First-principles data

At the r²SCAN ΔSCF on r²SCAN+rVV10 geometries level, a C atom (bonded to 3 H and N; one of 6 alike) of intact adsorbed SiH(NMe2)3 on hydroxylated monoclinic HfO2(-111), with 2.3 terminal OH and 2.3 bridging OH per nm² (coverage 0.76 per nm²) (remark: its lab check passed, but had no case like this) shows a binding energy Eb of the carbon 1s level with respect to the vacuum level of the surface without adsorbates (calibrated to one measured line) of 290.49 eV.

According to PBEsol ΔSCF on r²SCAN+rVV10 geometries, a C atom (in C3H8ClOSi; bonded to 2 H, C and Si) of the adsorbed product of the step O-Si(nPr)Cl2* + H2O → O-Si(nPr)Cl(OH)* + HCl (earlier: Si(nPr)Cl3 binds at O-H and loses Cl as HCl) on (101) surface of α-cristobalite SiO2 with a single-silanol density of 4.9 nm⁻² (coverage 0.61 per nm²) (remark: its lab check passed, but had no case like this; the product may have lower forms) has a binding energy Eb of the carbon 1s level with respect to the vacuum level of the surface without adsorbates (calibrated to one measured line) of 290.01 eV.

According to PBEsol ΔSCF on r²SCAN+rVV10 geometries, a C atom (in C4H10Al; bonded to 3 H and C; one of 2 alike) of reacted AlEt3 (split into C4H10Al (on Ir and O) and C2H5 (on O)) on (2×2) phase of fcc-site O on Ir(111) at 1/4 ML coverage (coverage 0.98 per nm²) (remark: its lab check passed, but had no case like this; other products may be lower) has a C 1s binding energy (referenced to the Fermi level, calibrated to one measured line) of 283.98 eV.

According to r²SCAN ΔSCF on r²SCAN+rVV10 geometries, a C atom (bonded to 2 O and C) of intact adsorbed acetic acid on CoSi2(111) without adsorbates, its outer trilayer consisting of one Co plane between two Si planes (coverage 0.91 per nm²) (remark: its lab check passed, but had no case like this; at best metastable, as a reacted form is lower) has a C 1s binding energy (referenced to the Fermi level, calibrated to one measured line) of 287.72 eV.